## (0001) surface of β-Si₃N₄ bearing 6.0 NH₂ and 6.0 NH per square nanometer, gain peak (mostly the bend of NH bonded to two Si; the lower in wavenumber of 2 such) in the infrared difference spectrum (after less before, reacting groups only, field normal to the surface, 20 cm-1 line width) of the step N-H* + SiCl4 → N-SiCl3* + HCl, 1.5 nm² cell
r²SCAN+rVV10 results
remark: not checked against measurements; the product may have lower forms
infrared intensity gained (per cell, as that of one line of the same height): 9.9 km/mol

## Ga adatom on bare AlN(101̄0)
r²SCAN+rVV10 results
remark: this method missed its lab check on barriers
hopping diffusion barrier in the easiest direction: 0.203 eV

## a-In-Ga-O (cation ratio In:Ga = 2:1), Ga atom (bonded to 4 O; 2.92 Å from the defect) at an O vacancy holding one H (charge -1; as H on metal; the missing O was bonded to 2 In and 2 Ga; nearest metals In at 1.9 Å, Ga at 1.9 Å, Ga at 2.1 Å, In at 2.6 Å and Ga at 3.5 Å)
LAK on r²SCAN geometries results
remark: such values missed their lab check; a learned potential made the glass; metals trap two of the electrons, and in HSE06 such forms are almost never as stable as charge +1
quadrupole coupling C_Q of ⁷¹Ga: 21.3 MHz

## zinc-blende aluminium phosphide [F4̄3m], B substituting for P, neutral, 2 unpaired electrons, 1e20 defects/cm³
HSE06 (partly with r²SCAN force constants) + T-matrix and Boltzmann transport results
remark: the same calculation in r2SCAN missed its lab check; leaves out scattering by the defect's spin or reorientation; rough, as its electronic state depends on the k-points; rough, as an atom is too loosely held to be harmonic
lattice thermal conductivity at 300 K (with only the defect's mass change): 89.3 W/(m K)
lattice thermal conductivity at 300 K (with only the defect's force-constant change): 36.0 W/(m K)

## TiO₂(101) (anatase, clean surface), surface Ti atom (bonded to 5 O, and to F of the adsorbate; 0.6 Å below the adsorbate-free surface's top heavy atom) beside reacted ClF3 (split into ClF2 (on O) and F (on Ti)), coverage 0.86 per nm²
HSE06 ΔSCF on r²SCAN+rVV10 geometries results
remark: its lab check passed, but had no case like this; other products may be lower; less sure, as electrons probably drifted into a level that the hole pulls down; less sure for a transition metal in a compound
core-level Ti 2p3/2 binding-energy shift (relative to the substrate's own line): 0.39 eV

## zinc-blende SiGe [F4̄3m], Sb substituting for Si adjacent to B substituting for Ge, an ordered alloy, charge 0, C3v symmetry, local vibrational mode: the 2nd highest of 3
RPBE at r²SCAN's lattice results
harmonic wavenumber (64-site cell, one k-point): 507 cm-1

## NbOI₂-type NbOClI monolayer with Cl-bridged metal dimers (Cl and I alternating on the bridges), relaxed from a polar start
DFT (LDA) results
remark: not checked against measurements; it has no polar well
lattice constant along the metal-oxygen chain axis: 3.821 Å
lattice constant along the halogen-bridged axis: 7.080 Å
thickness between its outer atomic planes: 3.86 Å
metal dimerization (long minus short metal-metal distance across the halogen bridges): 1.268 Å

## dimerized Ge(100) (2×1) fully covered by OH/H pairs, one per dimer, with the OH groups in line along one side of the row, F atom (bonded to Ge of the surface; one of 2 alike) of reacted F2 (split into 2 × F (on Ge)), coverage 0.78 per nm²
r²SCAN ΔSCF on r²SCAN+rVV10 geometries results
remark: not checked against measurements; other products may be lower
core-level F 1s binding-energy shift (relative to F bonded to F in gaseous F2): -7.62 eV
initial-state part of the F 1s shift (relative to F bonded to F in gaseous F2): -4.03 eV
final-state (screening) part of the F 1s shift (relative to F bonded to F in gaseous F2): -3.59 eV

## pristine Al(111), band of the C-H stretch of CH3 bonded to N (mixed with the antisymmetric C-H stretch of CH3 bonded to N; the higher in wavenumber of 2 such; 2 modes per cell) at the reacting site after the step SiMe3(NMe2) → SiMe3* + NMe2*, 1.1 nm² cell
DFT-PBEsol results
remark: not checked against measurements; the product may have lower forms
infrared intensity (per cell, field normal to the surface): 14 km/mol

## an interstitial O2 molecule in amorphous In-Zn oxide (In:Zn = 1:1), at a site beside a void where it rests at charge 0 as a triplet O2 molecule, with O bonded to Zn at 2.30 Å, In at 2.46 Å, and O bonded to Zn at 2.47 Å, Fermi level at the conduction band minimum, against O2 gas
HSE06 (relaxed in HSE06) results
remark: a learned potential made the glass; not checked against measurements, and a related check on crystals missed; without dispersion; one site in one model; includes a lasting rearrangement of the glass
formation energy (charge -2): 0.45 eV

## (CH3)3SiN(CH3)2 adsorbed on clean TiC(100), coverage 0.82 per nm², intact
vdW-DF2 results
remark: the same calculation in r2SCAN+rVV10 missed its lab check
adsorption energy (negative if bound): -0.72 eV

## solid Cu(C8H23Si3)(C11H20N2) (C8H23Si3 has SMILES CC[Si-]([Si](C)(C)C)[Si](C)(C)C, C11H20N2 has SMILES CC(C)(C)n1[c-][n+](C(C)(C)C)cc1), molecular crystal, space group P-1, 2 formula units per primitive cell
rev-vdW-DF2 results
density: 1.165 g/cm³
lowest optical phonon wavenumber at Γ: 21 cm-1

## SiO₂/Si₀.₅Ge₀.₅(001) strained to Si, Si atom (bonded to 3 O at 1.64 to 1.66 Å and 1 Si at 2.51 Å; 1.3 Å from the defect's centre; 3.7 Å into the amorphous SiO2 from the interface) at an O vacancy (charge 0; 4.5 Å into the amorphous SiO2 from the interface) in a stack
r²SCAN ΔSCF on HSE06 geometries results
remark: atoms' shifts narrowly missed their lab check; one small model of the interface; the alloy is an ordered stand-in; a final state kept from drawing electrons into an empty level; the frozen core made Si's shifts 12% too large in test molecules
core-level Si 2p binding-energy shift (relative to the same atom without the defect): -0.59 eV

## interstitial H atom near the interface of a HfO₂ layer on Ge(001), 0.2 Å into the amorphous HfO2 from interface 1, the upper (001) face of Ge against HfO2, bonded to 1 O at charge +1, bonded to 1 O at charge -1
DFT-HSE06 results
remark: one site in one model; shallow levels aren't counted; includes a wider rearrangement of the stack; the H stays a proton, with its electrons on the stack's own atoms; its depth differs with its charge
stable charge with the Fermi level at the VBM of Ge: 1 e
stable charge with the Fermi level at the CBM of Ge: -1 e

## Langmuir–Hinshelwood step Al(CH₃)₃Cl* + NiCl* → Al(CH₃)₂Cl* + Ni(CH₃)Cl* on Ni(111)
optB88-vdW//rev-vdW-DF2 results
remark: the same calculation in rev-vdW-DF2 missed its lab check; a bond is so stretched that an adsorbate may be little more than its pieces; the path may rise further; the path may not begin at the reactant's pose; only an estimate, as no saddle converged
activation barrier from the separately adsorbed reactants: 0.17 eV

## a-Ga-Zn-O (cation ratio Ga:Zn = 1:5), Zn atom (bonded to 4 O; 3.95 Å from the defect) at interstitial H (charge +1; as a hydroxyl; nearest metals Zn at 2.4 Å, Ga at 2.5 Å, Zn at 2.6 Å, Zn at 2.6 Å and Zn at 2.8 Å)
HSE06 on r²SCAN geometries results
remark: such values missed their lab check; a learned potential made the glass; includes a lasting rearrangement of the glass
quadrupole coupling C_Q of ⁶⁷Zn: 29.3 MHz

## a-Ga-Zn-O (cation ratio Ga:Zn = 5:1), O atom (bonded to 2 Ga; to 2 Ga and 1 Zn without the defect; 1.47 Å from the defect) at interstitial H (charge +1; as a hydroxyl; nearest metals Ga at 2.3 Å, Zn at 2.3 Å, Ga at 2.7 Å, Ga at 3.0 Å and Ga at 3.6 Å)
DFT-r2SCAN results
remark: not checked against measurements; a learned potential made the glass; without the cell's charged background, about 0.2 eV higher per unit of positive charge; with the core hole its sign may differ
initial-state O 1s binding-energy shift (relative to its element's mean in the defect-free film): -0.41 eV
initial-state O 1s binding-energy shift (relative to the same atom without the defect): -0.51 eV

## reaction Ni(dmap)* → Ni* + dmap* on Ni/Si-terminated NiSi(111) precovered with 10.4 O per nm², 1.16 nm² cell, dmap: 1-dimethylamino-2-propoxide
RPBE//rev-vdW-DF2 results
remark: the surface itself rearranges; the layer rearranges into a lower form than its reference; an adsorbed atom has sunk below the surface; the layer has a lower arrangement that the search missed; the search may have missed a lower arrangement of the layer; may include a further rebuilding of the surface; only an estimate, as no saddle converged
reverse activation barrier from the separately adsorbed products: 0.79 eV

## the gas-phase oxidative addition Rh(CH2CHCH2)(CO) + N2H4 → Rh(CH2CHCH2)(NH2)2(CO)
PW6B95-D3(BJ)//ωB97X-D3(BJ) results
remark: the same calculation in ωB97M-V missed its lab check on activation energies; spin-contaminated
activation enthalpy at 298 K (from separated reactants, singlet path): 66.3 kJ/mol

## amorphous In-Ga oxide (In:Ga = 1:1), O atom (neighbours Ga at 1.84 Å (which has 4 O), Ga at 1.84 Å (4 O), In at 2.16 Å (6 O); 3.86 Å from the defect) at an O vacancy (charge 0; the missing O was bonded to 1 In and 2 Ga; nearest metals Ga at 1.4 Å, In at 1.9 Å, Ga at 2.2 Å, In at 3.6 Å and Ga at 3.7 Å), 1 eV broadening, energy scale calibrated to ZnO's measured peak
r²SCAN with a full core hole results
remark: not checked against measurements; a learned potential made the glass
peak cross-section of the O K-edge absorption (1st of 4 peaks): 1.13 Mb
peak cross-section of the O K-edge absorption (2nd of 4 peaks): 0.90 Mb
peak cross-section of the O K-edge absorption (3rd of 4 peaks): 0.71 Mb
peak cross-section of the O K-edge absorption (4th of 4 peaks): 0.51 Mb

## hexagonal lanthanum(III) oxide [P3̄m1], C substituting for La, net spin 3 μB at charge +4 and 2 μB at charge +3, in a metastable form at charge +3
DFT-HSE06 results
remark: it has rearranged away from the named sites; the same atoms are lower as another defect; the spin is unsure; the host also self-traps holes; from an extrapolated curve; such barriers missed their lab check, and real ones can be far lower
Marcus capture barrier (hole capture at charge +3): 0.11 eV

## H⁺ release from aqueous [Ca(NO₃)(H₂O)₆]⁺ to form dissolved [Ca(NO₃)(OH)(H₂O)₅], ligand, in any protonation state: nitrate
PBE0-D3(BJ)/SMD//B3LYP-D4 with no outer waters and a literature proton hydration energy results
remark: the same calculation in ωB97M-V/SMD missed its lab check; the method's mean absolute error on like measurements is 4.1 log units
pKa at 25 °C: 17.4

## GaN(0001) with F:Ga(top) = 3:4, etch step *GaF + *N + HF(g) + H2O(g) → *GaF-F + *N-H + H2O(g), where F is shared with Ga (HF splitting its H-F bond over GaF and N, with H2O as the proton's relay), at a site where one N atom starts bonded to Ga at 1.95, Ga at 1.97, Ga at 1.98, Ga at 1.99 Å, 1.05 nm² cell
RPBE//r²SCAN+rVV10 results
remark: not checked against measurements; other bonds change too; the polar slab has an unscreened field
co-adsorption energy of both molecules before reaction (negative if bound): -1.81 eV

## the reaction Zr(cyclo[C(CH2)CHCHCHCH])(MeCp)* → Zr(MeCp)* + cyclo[C(CH2)CHCHCHCH]* on Si-terminated ZrSi2(021) (axes c < a < b)
harmonic transition-state theory on r²SCAN+rVV10//rev-vdW-DF2 results
remark: the same calculation in rev-vdW-DF2 missed its lab check on barriers; a lower path, on which other bonds change too, may exist; only an estimate, as no saddle converged
log10 of the forward rate constant in s⁻¹ (200 °C): -4.5
log10 of the forward rate constant in s⁻¹ (300 °C): -1.2
log10 of the forward rate constant in s⁻¹ (400 °C): 1.1
log10 of the backward rate constant in s⁻¹ (300 °C, per site at unit coverages): -6.2

## hydroxylated bixbyite Y₂O₃(111) with a bridging OH coverage of 3.1 per nm², in which 1.0 OH per nm² have been replaced by Br, reaction OH(surface) + HBr(g) → Br(surface) + H2O(g), 1.94 nm² cell
HSE06//r²SCAN+rVV10 results
remark: not checked against measurements
mean reaction energy (from zero up to this coverage): -1.21 eV
mean reaction energy (from 0.5 per nm² up to this coverage): -1.19 eV

## bare Cu(110), ordered monolayer of the thiol C12H26S (R-SH → RS* + ½ H2, R = dodecyl)
r²SCAN+rVV10 on rev-vdW-DF2 geometries results
remark: this kind of calculation missed its lab check; without the metal adatoms that real thiolates bind
packing density with the lowest energy per molecule (out of 3.72, 4.46 and 5.58): 4.46 molecules/nm²

## monoclinic IGZO (InGaZnO₄) [P2/m], missing Ga atom adjacent to antisite Zn on the Ga sublattice, with its cations ordered, net spin 2 μB at charge 0 and 1 μB at charge -1
DFT-HSE06 results
remark: such values missed their lab check
relaxation energy (charge 0, from the geometry of charge -1): 1.32 eV
relaxation energy (charge -1, from the geometry of charge 0): 1.76 eV

## aqueous-phase reaction between NH₂OH and SiH(OH)(SiH₃)₂ forming SiH(OH)(ONH₂)(SiH₃) and SiH₄, undissociated molecules at 1 mol/L in pure water, no explicit solvent
PBE0-D3(BJ)/SMD//B3LYP-D4 results
remark: checked against only a few measurements
Gibbs energy of reaction at 25 °C: -77.9 kJ/mol

## m-hafnium dioxide, Zr substituting for Hf adjacent to Mg substituting for Hf, charge -1, spin 1/2, about C1 symmetry, nucleus: O with 3 Hf at 2.04 to 2.18 Å, 2.71 Å from the atom with the most spin
DD-PBE0 on HSE06 geometries results
remark: this charge is never the stable one; the sign means little, as η is near 1
quadrupole coupling eQVzz/h of ¹⁷O: 1.31 MHz

## adsorbate-free cubic-phase TaN(100) with structural distortion, surface Ta atom (bonded to 5 N, and to I of the adsorbate; 0.6 Å below the adsorbate-free surface's top heavy atom; one of 4 alike) beside reacted SiI4 (split into I2Si (on Ta) and 2 × I (on Ta)), coverage 0.65 per nm²
PBEsol ΔSCF on r²SCAN+rVV10 geometries results
remark: its lab check passed, but had no case like this; the thin slab distorts; the surface is metastable, as it has a lower form; the slab is probably too thin, so it may be 0.4 eV off; other products may be lower
core-level Ta 4f7/2 binding-energy shift (relative to the substrate's own line): -0.11 eV

## zinc blende ZnO with Ge on 2.08% of the cation sites and compensating vacancies on 2.08% of the cation sites, stress-free, one quasi-random Zn46GeO48 cell
DFT-r2SCAN results
remark: not checked against measurements
lattice constant a: 4.554 Å

## InAl3P4 [P-43m], B on Al's site, an ordered alloy
DFT-r2SCAN results
Bader charge of the B atom (defect charge 0): 0.56 e